HfRuSb (F-43m), (110) surface, 4.4 Å film | HSE06 hybrid DFT | calculated band gap Eg: 0.00 eV